trigonal ScY6GaN8 (scandium yttrium gallium nitride) in P3m1, on the lattice of ScIn6GaN8
functional: DFT-HSE06
computed direct gap E_g,dir: 3.235 eV
harmonic average of the effective mass of holes over crystal directions: 2.310 m₀
median of the optical transition energies: 7.337 eV

Pb3SnZn2Te6 in P3m1
functional: DFT-r2SCAN
remark: doubtful: it includes the strain energy of another functional's geometry
formation enthalpy: -0.33 eV atom⁻¹

rhombohedral Zn2Hg2SSe3 in R3m
functional: PET-MAD-S 1.6 (machine-learned potential)
elastic constant C44: 17.59 GPa
ν_VRH: 0.340
polycrystalline P-wave velocity: 3.507 km s⁻¹
polycrystalline shear wave velocity: 1.728 km s⁻¹
Debye temperature from elastic constants: 197.1 K

orthorhombic Ag3PSe4 in Pmn2_1, -1.5% biaxial strain in the (001) plane
functional: optB88-vdW
computed band gap: 0.53 eV

tetragonal Cs2NaVClF5 in I4mm, spins ferromagnetic
functional: HSEsol
computed band gap: 3.42 eV

BeSb2 in P21/c, at 5 GPa
functional: GAM
computed band gap: 0.50 eV

monoclinic Sr4Al2Ge2AsP in Pm
functional: DFT-r2SCAN
formation enthalpy: -0.86 eV atom⁻¹

TaW2Ti4V2 in C2/m
functional: DFT-PBEsol
frequency of the lowest Γ-point optical mode (negative values denote imaginary frequencies): 103.2 cm⁻¹

cubic BaVO3, -1.5% uniaxial strain along [111]
functional: DFT (LDA)
electronic DOS in a window of about ±0.2 eV centered on the Fermi energy: 0.328 states/eV per atom

NiPtBi3 in P21/m, +0.75% uniaxial strain along [001]
functional: DFT-HSE06
average volume per atom: 23.2 A^3/atom

NiCu in P3m1, at 2 GPa
functional: EAM (force field)
average volume per atom: 11.3 A^3/atom

tetragonal Zr2PdCu intermetallic in P4/mmm, +2% uniaxial strain along [110]
functional: BEEF-vdW
average volume per atom: 18.4 A^3/atom

monoclinic Ga7P2As3Sb2 in Cm, at 2 GPa
functional: DFT-HSE06
computed direct gap E_g,dir: 1.098 eV
median of the optical transition energies: 4.658 eV

rhombohedral VCoNiSi3 (vanadium cobalt nickel silicide) in R3m, +1.5% uniaxial strain along [1-100]
functional: DFT-PBEsol
total energy per atom referenced to zero strain: 2.421 meV/atom
longitudinal stress in uniaxial tension (+) or compression (−): 3.992 GPa

LuAgS2 in I41md, at 3 GPa
functional: DFT-PBEsol
computed direct gap E_g,dir: 2.047 eV

monoclinic CsAlS2 (cesium aluminum sulfide) in C2/c, on the lattice of CsAlSe2
functional: DFT-r2SCAN
Debye temperature from elastic constants: 154.9 K

orthorhombic NbNiSi3 (niobium nickel silicide) in Cmmm
functional: DFT-r2SCAN
electronic DOS in a window of about ±0.2 eV centered on the Fermi energy: 0.474 states/eV per atom

tetragonal CsCuCoS2 (cesium copper cobalt sulfide) in I-4m2, +1.5% uniaxial strain along [001]
functional: DFT-PBEsol
electronic DOS in a window of about ±0.2 eV centered on the Fermi energy: 0.822 states/eV per atom
near-E_F spin polarization: -52.48 %
maximum local spin moment: 1.842 Bohr magnetons
total energy per atom referenced to zero strain: 0.610 meV/atom
longitudinal stress in uniaxial tension (+) or compression (−): 0.793 GPa

trigonal InAlPBi in P3m1, on the lattice of InAlPSb
functional: DFT-r2SCAN
bulk modulus: 66 GPa

trigonal HfTa2S2Se4 in P3m1
functional: r2SCAN+D3(BJ)
cell parameter a: 3.471 Å
c: 19.63 Å
ρ: 7.465 g/cm³
average distance from each atom to its closest neighbor: 2.579 Å
d_min(S–first shell): 2.540 Å
distance from S to its farthest first-shell neighbor: 2.541 Å

tetragonal CrPt7 intermetallic in I4/mmm
functional: WC
remark: doubtful
net spin moment: 0.32 μB/atom

hexagonal Zr6NiSn2 intermetallic in P-62m
functional: GAM
computed band gap: 0.00 eV

rhombohedral Ni3Tl2SeS in R3m
functional: DFT-r2SCAN
formation enthalpy: -0.29 eV atom⁻¹

Ta2Co in I4/mcm, -1% biaxial strain in the (110) plane
functional: DFT-r2SCAN
total energy per atom referenced to zero strain: 3.134 meV/atom
mean in-plane normal stress in the tension-positive convention: -3.253 GPa

orthorhombic CaMgV4O10 (calcium magnesium vanadium oxide) in Amm2
functional: HLE17
net spin moment: 0.25 μB/atom

As2Te3 in R-3c
functional: WC
electronic DOS in a window of about ±0.2 eV centered on the Fermi energy: 0.166 states/eV per atom

orthorhombic NiCuAl intermetallic in Imma
functional: DFT-r2SCAN
distance from Ni to its farthest first-shell neighbor: 2.415 Å

monoclinic Ag2YGaGeO6 in C2
functional: DFT-HSE06
computed direct gap E_g,dir: 2.866 eV
median of the optical transition energies: 9.328 eV

hexagonal SrAg3Al2 intermetallic in P6/mmm
functional: SevenNet-0 (machine-learned potential)
average volume per atom: 21.4 A^3/atom

orthorhombic PtPdGe2 (platinum palladium germanide) in Pmn2_1
functional: HLE17
electronic DOS in a window of about ±0.2 eV centered on the Fermi energy: 0.282 states/eV per atom

orthorhombic Nb4Co3Ni intermetallic in Amm2
functional: DFT-HSE06
computed band gap: 0.00 eV

cubic WCu3 intermetallic in Fm-3m
functional: WC
computed band gap: 0.00 eV